Simulation summary

Within r2SCAN on HSE06 geometries, a zinc–chromium defect pair (Zn_Si–Crᵢ) in silicon (Si) (charge +1, spin 3/2, about C3v symmetry, nucleus: Si with 4 Si at 2.36 to 2.40 Å and 1 Cr at 2.87 Å, 2.87 Å from the atom with the most spin, mean of 3 alike) (remark: may be spin-contaminated; the isotropic part lacks core polarization) is found to have an A_iso(²⁹Si) of -1.37 MHz and an axial spin-dipolar term b of the ²⁹Si A-tensor (A∥ = a_iso + 2b) of -1.58 MHz.

A boron–silicon defect pair (B_C–Si_C) in 4H-silicon carbide (4H polytype, charge 0, spin 1/2, on the quasi-cubic site of C and the quasi-cubic site of C, about C1 symmetry, nucleus: Si with 4 Si at 2.16 to 2.20 Å, part of the defect, 2.95 Å from the atom with the most spin) was studied in PBEsol on HSE06 geometries (remark: the isotropic part lacks core polarization), where its A_iso(²⁹Si) equals -37.9 MHz and its axial spin-dipolar term b of the ²⁹Si A-tensor (A∥ = a_iso + 2b) equals -27.0 MHz.